Computed values

Q: What does harmonic transition-state theory on r2SCAN+rVV10//rev-vdW-DF2 give for the reaction HI* → H* + I* on Ru(0001) precovered with 2.5 acac per nm² (1.59 nm² cell, acac: acetylacetonate) (remark: the same calculation in rev-vdW-DF2 missed its lab check on clean surfaces' barriers; the layer rearranges into a higher form than its reference, and a lower one may exist; a lower path, on which other bonds change too, may exist; the saddle is mainly another motion than the bond's breaking)?
A: The log10 of the backward rate constant in s⁻¹ (300 °C, per site at unit coverages) is -12.4.